At the DFT-PBEsol level, rock-salt MgO with 4 Be for Mg in 16 formula units (one quasi-random cell, (001) film clamped to the lattice of NbN, space group P1, pseudocubic axes a ≤ b, single domain at 0 K and fixed strain) (remark: not checked against measurements; the rock-salt cell is far from its ideal form; r2SCAN+rVV10 missed a lab check of how strain shifts anatase's soft mode; r2SCAN+rVV10 misses the rise in permittivity seen in real (Be,Mg)O films) shows a polarization induced by 1 MV/cm (normal to the film, in the softer sense) of 0.83 μC/cm² and an energy density stored at 1 MV/cm (normal to the film, in the softer sense) of 0.41 J/cm³.